Calculated properties

Q: What does r2SCAN give for tetragonal InCa8 (I4/mmm)?
A: The formation energy is -0.11 eV per atom.

Q: What does r2SCAN give for monoclinic Au4Cu2Pd3 (C2/m)?
A: The formation energy is -0.10 eV per atom.